Q: What does DFT-LDA give for La6Pb3O2 (I4/mmm)?
A: The density of states within about 0.4 eV of the Fermi level is 0.594 states/eV per atom.

Q: What does LDA+SOC give for NbSi2 (Cmcm)?
A: The density of states within about 0.2 eV of the Fermi level is 0.430 states/eV per atom.

Q: What does hybrid DFT (HSE06) give for CsRb3Se2 (P-4m2) (on the lattice of CsRb3S2)?
A: The mean distance to the nearest neighbour is 3.405 Å and the mean distance from the Se site to its 8 nearest neighbours is 3.416 Å.

Q: What does MACE-MPA-0 (machine-learned potential) give for Ce3SnO8 (Pm-3m)?
A: The volume is 13.1 Å³/atom.